Calculated properties

## Co₄Si₄TaV₃ (Pm)
r²SCAN results
mean distance from the Ta site to its 11 nearest neighbours: 2.681 Å